Calculated properties

Calculations on wurtzite AlN with Y on 8.33% of the cation sites (stress-free, one quasi-random Al44Y4N48 cell, uniform polarization reversal through the layered hexagonal structure) with DFT (PBEsol) (remark: not checked against measurements) yield a ferroelectric switching barrier of 178.6 meV per formula unit and an energy difference between the reversed and initial states at fixed dopant positions of 0.4 meV per formula unit. With harmonic transition-state theory on rev-vdW-DF2, we obtain for HCHO* dissociation to CH2* + O* on the IrAl(110) surface exposing both Al and Ir (remark: this method missed its lab check on barriers) a log10 of the forward rate constant in s⁻¹ at 200 °C of 8.7, a log10 of the forward rate constant in s⁻¹ at 300 °C of 9.5, a log10 of the forward rate constant in s⁻¹ at 400 °C of 10.1, a 300 °C reverse rate constant per site at unit coverages, log10(k/s⁻¹) of 5.5 and a log10 of the reaction probability per incident gas molecule at 300 °C of 0.0. With HSE06 (partly with r²SCAN force constants) + T-matrix and Boltzmann transport, we obtain for the point defect Ge_Al in zinc-blende AlP (charge state +1, free-carrier scattering neglected, defect concentration 1 × 10²⁰ cm⁻³) (remark: the same calculation in r2SCAN missed its lab check on dopants that give free carriers; the defect's scattering is probably a little low) a phonon thermal conductivity at room temperature with mean free paths limited to 20 nm by boundary scattering of 12.1 W/(m K), a phonon thermal conductivity at room temperature with mean free paths limited to 100 nm by boundary scattering of 25.9 W/(m K) and a phonon thermal conductivity at room temperature with mean free paths limited to 1000 nm by boundary scattering of 45.4 W/(m K). Calculations on an isolated pair of neutral Be and Hg atoms (lowest electronic state found, classical scattering by the repulsive part of the potential, by centre-of-mass energy) with scalar-relativistic PBE0 (remark: not checked against measurements) yield a transport cross section at 100 eV of 2.63 Å², a transport cross section at 300 eV of 1.47 Å², a transport cross section at 1000 eV of 0.671 Å² and a transport cross section at 3000 eV of 0.295 Å². Calculations on the reaction 1/3 Ru3(CO)12(g) + 2 O2(g) → Ru(s) + 4 CO2(g) with r²SCAN+rVV10//rev-vdW-DF2 (remark: this method missed its lab check, putting depositions too far uphill) yield a ΔE_elec of reaction of -9.48 eV, a Gibbs reaction energy at 200 °C, all gases at 1 bar each of -10.22 eV, a Gibbs reaction energy at 300 °C, all gases at 1 bar each of -10.39 eV and a Gibbs reaction energy at 400 °C, all gases at 1 bar each of -10.55 eV. Calculations on the gas-phase reaction Si(NMe2)2 → Si(NMe2) + NMe2 with ωB97M-V//PBE0-D3(BJ) (remark: not checked against measurements) yield a BDE_298 of 352.9 kJ mol⁻¹, a free energy change ΔG for the reaction at 298 K, 1 bar of 297 kJ mol⁻¹, a free energy change ΔG for the reaction at 500 K, 1 bar of 258 kJ mol⁻¹ and a free energy change ΔG for the reaction at 700 K, 1 bar of 221 kJ mol⁻¹. With PBE0-D3(BJ), we obtain for the gas-phase reaction ZrCl3(NCO) → ZrCl3 + NCO (remark: not checked against measurements) a BDE_298 of 483.4 kJ mol⁻¹ and a ΔS(298 K, 1 bar) for the reaction of 164 J/(mol K). With transition-state theory on r²SCAN+rVV10, we obtain for the reaction Si-Si + H2O → Si-OH + H-Si of one molecule with one Si-Si bond in SiOₓ (amorphous, x = 1.75, cell formula Si40O70) (at one 2.29 Å bond picked for a low transition state and as typical, with the attacked Si bonded to 3 O and 1 Si, and the leaving Si to 3 O and 1 Si at angles of 100°, 109° and 120° to the bond) (remark: not checked against measurements; the glass is a bond-switching model; other bonds change too; no tunnelling or back reaction) a log10 of the pre-exponential factor in s⁻¹ at 25 °C, including the zero-point contribution of 15.1, a log10 of the reaction rate constant k in s⁻¹ at 400 °C, starting from the molecular precursor state beside the bond of 2.9, a common logarithm of the rate per bond in s⁻¹ at sorption equilibrium with 1 bar of gas at 400 °C of -7.4, a log10 of the pre-exponential factor in s⁻¹ at 400 °C, including the zero-point contribution of 13.9, a log10 of the reaction rate constant k in s⁻¹ at 900 °C, starting from the molecular precursor state beside the bond of 7.2 and a common logarithm of the rate per bond in s⁻¹ at sorption equilibrium with 1 bar of gas at 900 °C of -2.1. Calculations on the Ar + Sr system (two neutral atoms in free space) (sign convention: + for a positive Sr end, state: lowest found) with scalar-relativistic r²SCAN yield an electric dipole moment μ(r = 0.6 Å) of 1.31 D, an electric dipole moment μ(r = 0.7 Å) of 1.27 D, an electric dipole moment μ(r = 0.8 Å) of 0.94 D, an electric dipole moment μ(r = 0.9 Å) of 0.75 D, an electric dipole moment μ(r = 1 Å) of 0.95 D and an electric dipole moment μ(r = 1.1 Å) of 0.90 D. Calculations on the gas-phase reaction TaEtCl4 → TaHCl4 + C2H4 with transition-state theory on ωB97M(2)//PBE0-D3(BJ) (remark: not checked against measurements; the saddle lies below the separated products) yield a common logarithm of the unimolecular rate coefficient in the high-pressure limit (s⁻¹), 200 °C of 1.0, a common logarithm of the unimolecular rate coefficient in the high-pressure limit (s⁻¹), 300 °C of 3.1 and a common logarithm of the unimolecular rate coefficient in the high-pressure limit (s⁻¹), 400 °C of 4.5. With binary-encounter-Bethe (BEB) theory on Hartree-Fock orbitals with an ωB97M-V threshold, we obtain for gaseous ZnEt (name: ethylzinc) (remark: not checked against measurements) an electron-impact total ionization cross section (TICS) at 50 eV of 8.77 Å², an electron-impact total ionization cross section (TICS) at 70 eV of 9.11 Å², an electron-impact total ionization cross section (TICS) at 100 eV of 8.80 Å², an electron-impact total ionization cross section (TICS) at 200 eV of 7.10 Å², an electron-impact total ionization cross section (TICS) at 500 eV of 4.39 Å² and an electron-impact total ionization cross section (TICS) at 1000 eV of 2.77 Å². Calculations on AlMe2Cl adsorbed on hydroxylated α-Al2O3(1-102), with 4.1 terminal OH and 4.1 bridging OH per nm² (adsorbed as the whole molecule, 0.82 per square nanometre) with RPBE-D3//r²SCAN+rVV10 (remark: not checked against measurements; counts from the monomer, though the vapour can be largely dimers) yield an adsorption energy, negative when adsorption is favourable of -2.04 eV.